At the r2SCAN+rVV10 level, amorphous Ge38As23Te39 (remark: a learned potential made the glass; this method failed its lab check; its conductivities tend to be low) shows a Allen-Feldman thermal conductivity at 300 K of 0.164 W/(m K) and a thermal diffusivity at 300 K of 0.121 mm²/s.

According to r2SCAN+rVV10, Si₀.₅₅Al₀.₄₅O₁.₇₇₅ glass (remark: a learned potential made the glass; this method failed its lab check; its conductivities tend to be low) has a Allen-Feldman thermal conductivity at 300 K of 1.00 W/(m K) and a thermal diffusivity at 300 K of 0.515 mm²/s.

According to r2SCAN+rVV10, Ge₂₄Se₃₂Te₄₄ glass (remark: a learned potential made the glass; this method failed its lab check; its conductivities tend to be low) has a Allen-Feldman thermal conductivity at 300 K of 0.128 W/(m K) and a thermal diffusivity at 300 K of 0.107 mm²/s.

At the r2SCAN+rVV10 level, glassy 44.7Bi2O3-37.4ZrO2-17.9Ta2O5 (mol%) (remark: a learned potential made the glass; this method failed its lab check; its conductivities tend to be low) shows a Allen-Feldman thermal conductivity at 300 K of 0.599 W/(m K) and a thermal diffusivity at 300 K of 0.277 mm²/s.

At the r2SCAN+rVV10 level, Al₀.₃₅Ti₀.₀₇Te₀.₅₈O₁.₈₂₅ glass (remark: a learned potential made the glass; this method failed its lab check; its conductivities tend to be low) shows a Allen-Feldman thermal conductivity at 300 K of 0.568 W/(m K) and a thermal diffusivity at 300 K of 0.269 mm²/s.

According to r2SCAN+rVV10, Zn₀.₆₃In₀.₃₇O₁.₁₉ glass (remark: a learned potential made the glass; this method failed its lab check; its conductivities tend to be low) has a Allen-Feldman thermal conductivity at 300 K of 0.747 W/(m K) and a thermal diffusivity at 300 K of 0.286 mm²/s.

At the r2SCAN+rVV10 level, Zr₀.₄₈Ti₀.₂₁Ga₀.₁₆Al₀.₁₅O₁.₈₄₅ glass (remark: a learned potential made the glass; this method failed its lab check; its conductivities tend to be low) shows a Allen-Feldman thermal conductivity at 300 K of 1.06 W/(m K) and a thermal diffusivity at 300 K of 0.415 mm²/s.

At the r2SCAN+rVV10 level, Hf₀.₆₅Ta₀.₂₅Zr₀.₁O₂.₁₂₅ glass (remark: a learned potential made the glass; this method failed its lab check; its conductivities tend to be low) shows a Allen-Feldman thermal conductivity at 300 K of 0.821 W/(m K) and a thermal diffusivity at 300 K of 0.326 mm²/s.